DFT results

Formula, Symmetry, System, Method, Result
Tc9Al8Ge10, "Cm, monoclinic", -, DFT-r2SCAN, volume 14 Å³ per atom
Nb11MnSi24, "C222, orthorhombic", -, DFT-r2SCAN, crystal density 5.61 g/cm³; E_compound − E_competing phases 23 meV/atom; cohesion energy 5.65 eV atom⁻¹; density of states at the Fermi level 0.30 per eV per atom
SrAcAlTiO6, "F-43m, cubic", -, DFT-r2SCAN, B0 195 GPa
Gd2MnN3, "Immm, orthorhombic", -, DFT-r2SCAN, G-modulus 110 GPa; E-modulus 272 GPa
Fe6SiSb3, "P6_3/m, hexagonal", -, DFT-r2SCAN, ΔHf 0.0 eV atom⁻¹
MnSc8In22TcS48, R3, -, DFT-r2SCAN, ΔHf -1.1 eV atom⁻¹
In2SbP, "I-42d, tetragonal", interstitial H atom (H(i)), r2SCAN+rVV10, volume change on inserting one H atom 13.8 Å3; ΔM_tot of the cell on adding one H atom 0.94 μ_B
Rh3In5AlTe, Fmm2, (010) surface, DFT-PBEsol, vacuum work function 4.1 eV
CaY2ScAl3HfO12, "Ibca, orthorhombic", -, DFT-r2SCAN, crystal density 4.99 g/cm³; E_compound − E_competing phases 0 meV/atom; cohesion energy 6.92 eV atom⁻¹
LiZr3Pd2N, "Fd-3m, cubic", -, DFT-PBEsol, net spin moment 0.0 μB per atom
SrLa7GaAl7O24, "R3, rhombohedral", neutral missing O atom (v(O)), DFT-r2SCAN, vacancy-induced change in total magnetic moment 0.00 μ_B
Hf2N2Po, "P4_2/nmc, tetragonal", -, Slack's formula on r2SCAN's elastic constants, lattice thermal conductivity at room temperature from the Slack model 2.7 W/mK
Na3SrTa4O12, "Im-3, cubic", (310) face, DFT-r2SCAN, surface energy σ 1.3 J m⁻²
SrBS2, C2/m, -, DFT-HSE06, calculated Eg (direct) 1.73 eV; calculated E_gap with SO coupling 1.73 eV
AuBO3, P21/m, -, r2SCAN+rVV10, crystal density 7.22 g/cm³; E_compound − E_competing phases 140 meV/atom; cohesion energy 4.97 eV atom⁻¹
Bi6Sc5IrTe6O36, "P321, trigonal", -, DFT-r2SCAN, ΔHf -1.8 eV atom⁻¹
Y4SiTe3, Cmmm, -, DFT-r2SCAN, crystal density 5.58 g/cm³; E_compound − E_competing phases 9 meV/atom; cohesion energy 4.97 eV atom⁻¹; density of states at the Fermi level 0.40 per eV per atom
Zn5I2O12, "R-3, rhombohedral", (0001) face, DFT-r2SCAN, surface energy σ 0.4 J m⁻²
LaBi5S8, "Pm, monoclinic", (001) face, r2SCAN+rVV10, surface energy σ 0.1 J m⁻²
CaPd2Ga2, "P4/nmm, tetragonal", (100) face, DFT-r2SCAN, vacuum work function 3.8 eV
CaBiZnVO6, "Pnma, orthorhombic", -, DFT-r2SCAN, crystal density 5.37 g/cm³; cohesion energy 5.07 eV atom⁻¹
MgZnBeTe3, Cc, (310) surface, r2SCAN+rVV10, surface energy σ 0.4 J m⁻²
CsLaNb2O7, "Pmc2_1, orthorhombic", -, DFT-HSE06, ΔHf -3.0 eV atom⁻¹
RaAc11Sb4Te8, "P-3m1, trigonal", -, r2SCAN+rVV10, G-modulus 26 GPa; E-modulus 68 GPa